First-principles data

- polar o-phase (Pca21) Hf0.5Zr0.5O2 (010) film with 6 layers of metal ions and vacuum on both sides, P ∥ c, alternating Hf/Zr planes, 1×2 cell, clean: one-shot HSE06 on r2SCAN+rVV10 orbitals and geometries (remark: not checked against measurements; it may have no barrier to the lower form; only metastable; the k-mesh can miss a band edge) depth of the valence band maximum below the higher of the two surface vacuum levels 8.93 eV, ionisation potential referenced to the lower of the two faces' vacuum levels 8.13 eV, electron affinity E_ea of the termination with the higher vacuum energy 3.58 eV, χ (surface with lower E_vac) 2.78 eV
- polar o-phase (Pca21) ZrO2 (010) film with 6 layers of metal ions and vacuum on both sides, polar axis [001], H2O-covered surfaces (4 H2O/27 Å² each): one-shot HSE06 on r2SCAN+rVV10 orbitals and geometries (remark: not checked against measurements; some molecules are loosely bound and turn easily; sensitive to the arrangement of H; the k-mesh can miss a band edge) ionization energy averaged over both surfaces 8.65 eV, E_vac − E_CBM averaged over both faces 2.90 eV
- a free-standing (0001) film of 2 cation layers cut from wurtzite (P63mc) AlN, 2×2 cell, with 3 × (F⁻ added on the positive face and H⁺ added on the negative face) per 33 Å² cell: r2SCAN+rVV10 (remark: the same calculation in HSE06 missed its lab check; sensitive to the arrangement of H; the k-mesh can miss a band edge) ionisation energy from the bulk band edge (polarisation's positive face) 7.54 eV
- unsupported 4-cation-layer slab model of the brookite TiO2 (210) surface, H2O adsorbed on both surfaces at 4 per 73 Å² each, indexed to lattice parameters 9.2, 5.4 and 5.1 Å: one-shot HSE06 on r2SCAN+rVV10 orbitals and geometries (remark: this method missed its lab check; sensitive to the arrangement of H; the k-mesh can miss a band edge) bulk-referenced ionization potential on the side with the higher vacuum level 8.07 eV, bulk-referenced ionization potential on the side with the lower vacuum level 7.69 eV
- freestanding ZrO2 membrane with (001) faces and 6 cation layers, derived from the monoclinic P21/c polymorph, (2×1) surface supercell, unpassivated, 2 Dy_Zr + 1 V_O per 54 Å², dopants in the central layers: one-shot HSE06 on r2SCAN+rVV10 orbitals and geometries (remark: not checked against measurements; includes the doped film's leaving its phase; the k-mesh can miss a band edge; 4f levels left out) depth of the valence band maximum below the higher of the two surface vacuum levels 8.84 eV, ionisation potential referenced to the lower of the two faces' vacuum levels 8.80 eV, electron affinity E_ea of the termination with the higher vacuum energy 3.39 eV, χ (surface with lower E_vac) 3.36 eV, calculated VBM–CBM gap (counting any surface states) 5.44 eV
- freestanding Hf0.5Zr0.5O2 membrane with (-111) faces and 6 cation layers, derived from the monoclinic P21/c polymorph, Hf and Zr on alternating cation planes, unpassivated surfaces, 1 Ca_Hf and 1 V_O per 44 Å² supercell, dopants in the next-to-outermost cation layer: one-shot HSE06 on r2SCAN+rVV10 orbitals and geometries (remark: not checked against measurements; includes a move of the O vacancy to the surface; the k-mesh can miss a band edge) depth of the valence band maximum below the vacuum level of the face near the dopants 6.84 eV, ionization energy (IE) on the side opposite the dopants 7.58 eV, E_EA at the dopant-side face 1.84 eV, electron affinity (EA) at the face farther from the dopants 2.58 eV, calculated VBM–CBM gap (counting any surface states) 5.00 eV
- antipolar Pbca Hf0.5Zr0.5O2 (001) slab in vacuum (6 cation layers), indices on a 10.0×5.2×5.1 Å cell, alternating Hf and Zr planes, no adsorbates, 2 Gd substituting Hf plus 1 O vacancy per 53 Å² supercell, dopants in the mid-film layers: r2SCAN+rVV10 (remark: not checked against measurements; the doped film is only metastable; the k-mesh can miss a band edge; 4f levels left out) depth of the valence band maximum below the higher of the two surface vacuum levels 7.05 eV, ionisation potential referenced to the lower of the two faces' vacuum levels 6.55 eV, electron affinity E_ea of the termination with the higher vacuum energy 3.15 eV, χ (surface with lower E_vac) 2.65 eV, calculated VBM–CBM gap (counting any surface states) 3.91 eV
- free-standing GeO2 in the rutile structure (P42/mnm, (001) slab, thickness = 10 cation layers), 2×2 slab, coverage of 4 HF per 78 Å² on each face: r2SCAN+rVV10 (remark: not checked against measurements; sensitive to the arrangement of H; the k-mesh can miss a band edge) ionization energy averaged over both surfaces 7.79 eV, E_vac − E_CBM averaged over both faces 5.01 eV, calculated VBM–CBM gap (counting any surface states) 2.78 eV
- freestanding HfO2 membrane with (-111) faces and 5 cation layers, derived from the monoclinic P21/c polymorph, surface loading of 1 HF for every 44 Å² of each face: one-shot HSE06 on r2SCAN+rVV10 orbitals and geometries (remark: not checked against measurements; sensitive to the arrangement of H; the k-mesh can miss a band edge) ionization energy averaged over both surfaces 7.68 eV, E_vac − E_CBM averaged over both faces 1.76 eV
- a free-standing (10-10) film of 6 cation layers cut from wurtzite (P63mc) AlN, 3×2 cell, bare, doped with 1 Sc for Al per 92 Å² cell, dopants in the second cation layer: r2SCAN+rVV10 (remark: not checked against measurements; the k-mesh can miss a band edge) depth of the valence band maximum below the vacuum level of the face near the dopants 5.74 eV, ionization energy (IE) on the side opposite the dopants 5.85 eV, E_EA at the dopant-side face 2.60 eV, electron affinity (EA) at the face farther from the dopants 2.71 eV, calculated VBM–CBM gap (counting any surface states) 3.14 eV
- a free-standing (001) film of 6 cation layers cut from polar orthorhombic (Pca21) ZrO2, polar axis c, 1×2 cell, with 2 × (OH⁻ added on the positive face and H⁺ added on the negative face), doped with 1 Al for Zr and 1 F for O per 53 Å² cell, dopants in the middle layers: one-shot HSE06 on r2SCAN+rVV10 orbitals and geometries (remark: not checked against measurements; sensitive to the arrangement of H; the k-mesh can miss a band edge) surface ionization energy at the positive end of the polarization 7.48 eV, ionisation energy at the polarisation's negative face 8.04 eV, electron affinity (positive polarization face) 2.24 eV, electron affinity (negative polarization face) 2.80 eV, calculated VBM–CBM gap (counting any surface states) 5.24 eV
- polar o-phase (Pca21) HfO2 (100) film with 6 layers of metal ions and vacuum on both sides, polar c axis, 1×2 surface cell (51 Å²), unpassivated, 2 Nd_Hf + 1 V_O per cell, Nd in the surface cation layer: r2SCAN+rVV10 (remark: not checked against measurements; the doped film is only metastable; includes a lasting rearrangement of the host; the k-mesh can miss a band edge; 4f levels left out) depth of the valence band maximum below the vacuum level of the face near the dopants 6.67 eV, ionization energy (IE) on the side opposite the dopants 7.67 eV, E_EA at the dopant-side face 2.39 eV, electron affinity (EA) at the face farther from the dopants 3.38 eV, calculated VBM–CBM gap (counting any surface states) 4.28 eV
- P-3m1 hexagonal La2O3 (11-20) film, free-standing, 12 cation layers, indexed with a = 3.9 Å, b = 3.9 Å, c = 6.1 Å, no adsorbates: one-shot HSE06 on r2SCAN+rVV10 orbitals and geometries (remark: not checked against measurements; the k-mesh can miss a band edge) ionization energy averaged over both surfaces 4.80 eV, E_vac − E_CBM averaged over both faces 0.85 eV, calculated VBM–CBM gap (counting any surface states) 3.95 eV
- free-standing (101) slab of tetragonal (P42/nmc) ZrO2 with 6 cation layers, Miller indices based on a 3.6 × 3.6 × 5.2 Å unit cell, unpassivated, 2 Lu_Zr + 1 V_O per 45 Å² cell, Lu in the surface cation layer: r2SCAN+rVV10 (remark: not checked against measurements; the k-mesh can miss a band edge; 4f levels left out) depth of the valence band maximum below the vacuum level of the face near the dopants 6.62 eV, ionization energy (IE) on the side opposite the dopants 6.93 eV, E_EA at the dopant-side face 2.57 eV, electron affinity (EA) at the face farther from the dopants 2.87 eV, calculated VBM–CBM gap (counting any surface states) 4.06 eV
- (001) slab in vacuum with 6 cation layers cleaved from bulk θ-Al2O3 (space group C2/m), indexed with a = 11.8 Å, b = 2.9 Å, c = 5.6 Å, clean slab biaxially strained by -2%: r2SCAN+rVV10 (remark: the same calculation in HSE06 missed its lab check; the k-mesh can miss a band edge) ionization energy (IE) from the bulk VBM to the mean vacuum level of the two faces 10.34 eV
- isolated ZnO(0001) slab of 10 cation planes built from the P6_3mc wurtzite phase, (2×2) surface cell, OH⁻ on the positive face and H⁺ on the negative face, 2 of each added per 36 Å²: one-shot HSE06 on r2SCAN+rVV10 orbitals and geometries (remark: not checked against measurements; sensitive to the arrangement of H; the k-mesh can miss a band edge) surface ionization energy at the positive end of the polarization 5.31 eV, ionisation energy at the polarisation's negative face 5.38 eV, electron affinity (positive polarization face) 3.07 eV, electron affinity (negative polarization face) 3.13 eV, calculated VBM–CBM gap (counting any surface states) 2.24 eV